Simulation summary

orthorhombic Ge2NbSi4Ta2 (Fmm2); DFT (r2SCAN); V/N 15.1 Å³/atom